First-principles data

## CsPt2Au (R-3m)
DFT (r2SCAN) results
magnetic moment per atom: 0.00 μB per atom